Simulation summary

## Lu1 Si2 Th1 (22-1) (space group C2/c, #15)
r2SCAN meta-GGA results
work function φ: 3.52 eV

## Ba3 Ga1 Se5 (space group C2/m, #12)
r2SCAN+rVV10 results
K0: 33 GPa

## F1 Li2 Na1 S1 (space group I4/mcm, #140)
r2SCAN+rVV10 results
theoretical density: 2.18 g cm⁻³
decomposition energy ΔEd (compound minus competing phases): 118 meV per atom
cohesive energy of the solid: 3.67 eV per atom

## Ta2MoSi (space group P42/n)
r2SCAN meta-GGA results
rigidity modulus: 85 GPa
Young's modulus E: 226 GPa

## Bi13 O20 (space group P23, #195)
HSE06 hybrid DFT results
magnetic moment per atom: 0.00 μB/atom

## Ge1 Th1 (space group Fm-3m, #225)
DFT (PBEsol) results
formation enthalpy: -0.75 eV per atom

## Mg1 Sb1 Te3 (space group R3m, #160)
r2SCAN meta-GGA results
formation enthalpy: -0.34 eV per atom

## H1 O2 Pd1 Ra2 (space group Immm, #71)
r2SCAN+rVV10 results
K0: 81 GPa

## TaCoSi (space group Pnma)
DFT (PBEsol) results
K0: 251 GPa

## double perovskite Ca2FeTaO6
r2SCAN+U results
mean atomic volume: 11.7 Å^3/atom

## Bi1 Na6 S2 (10-10) (space group P-3m1, #164)
r2SCAN+rVV10 results
surface energy σ: 0.35 J m-2

## cuprous fluoride (space group P3121, #152)
r2SCAN meta-GGA results
magnetic moment per atom: 0.00 μB/atom